With rev-vdW-DF2, we obtain for solid Li2(C11H26N3)2 (C11H26N3 has SMILES CN(C)CCN(C)CC[N-]C(C)(C)C) (molecular crystal, space group P21/c, 4 formula units per primitive cell, an ordered model of a disordered crystal) a mean ligand-bridged Li–Li distance of 2.444 Å, an average lithium–nitrogen bond length of 2.073 Å, a shortest intermolecular H···H distance of 2.11 Å, a minimum intermolecular C–H distance of 2.73 Å and a shortest intermolecular C···C distance of 3.48 Å.